First-principles data

- vapor-phase conversion of BCl2CH3 and Al(CH3)3 into BCl(CH3)2 and Al(CH3)2Cl by exchange of ligands: ωB97X-D3(BJ) new B–C bond length in the first product 1.56 Å, Mayer bond order (MBO) of the newly formed B–C bond in the first product 1.20, first product's Hirshfeld charge on boron 0.20 e, distance between the newly bonded Al and Cl atoms in the second product 2.11 Å, Mayer bond order of the new Al-Cl bond in the second product 1.14, Hirshfeld charge on Al in the second product 0.58 e